Calculated properties

* CaAgBi (No. 216): vdW-DF-cx mean atomic volume 27.0 Å³/atom
* SrFeRhP$_{2}$ (No. 119): GGA-PBEsol mean atomic volume 17.0 Å³/atom